Crystal & Symmetry & Theory & Remark & Result \\
\hline
Ir3Se8 & R-3 & DFT (r2SCAN) & - & elastic constant C11 175 GPa; elastic constant C12 50.9 GPa; elastic constant C13 66.5 GPa; elastic constant C33 150 GPa; elastic constant C44 81.1 GPa; elastic constant C14 17.0 GPa \\
As1 Te4 V1 & C2/m & r2SCAN+rVV10 & - & elastic constant C11 28.7 GPa; elastic constant C12 19.6 GPa; elastic constant C13 18.3 GPa; elastic constant C22 74.4 GPa; elastic constant C23 23.9 GPa; elastic constant C33 102 GPa \\
Co2 O7 P1 V1 & Cm & r2SCAN+U & - & elastic constant C11 195 GPa; elastic constant C12 85.5 GPa; elastic constant C13 103 GPa; elastic constant C22 179 GPa; elastic constant C23 115 GPa; elastic constant C33 203 GPa \\
Mg8 Pt2 Ru1 & Immm & DFT (r2SCAN) & - & elastic constant C11 130 GPa; elastic constant C12 59.6 GPa; elastic constant C13 64.7 GPa; elastic constant C22 111 GPa; elastic constant C23 65.7 GPa; elastic constant C33 104 GPa \\
Ca2 Pt2 Sn3 Zn1 & Cm & DFT (r2SCAN) & - & elastic constant C11 107 GPa; elastic constant C12 49.0 GPa; elastic constant C13 36.8 GPa; elastic constant C22 142 GPa; elastic constant C23 83.1 GPa; elastic constant C33 104 GPa \\
Cl6 Cs1 Mn2 Tl1 & C2/c & r2SCAN+U+rVV10 & elastically unstable & elastic constant C44 -1.3 GPa; elastic constant C55 5.1 GPa; elastic constant C66 8.2 GPa; elastic constant C15 -3.3 GPa; elastic constant C25 -1.0 GPa; elastic constant C35 -1.1 GPa \\
Na2SiO2(OH)2·4H2O & P-1 & r2SCAN+rVV10 & - & elastic constant C24 1.6 GPa; elastic constant C25 2.4 GPa; elastic constant C26 -6.3 GPa; elastic constant C34 -0.9 GPa; elastic constant C35 0.0 GPa; elastic constant C36 -2.6 GPa \\
titanium monoxide & P1 & r2SCAN+U & - & elastic constant C24 7.9 GPa; elastic constant C25 -1.9 GPa; elastic constant C26 20.5 GPa; elastic constant C34 -9.6 GPa; elastic constant C35 5.9 GPa; elastic constant C36 6.7 GPa \\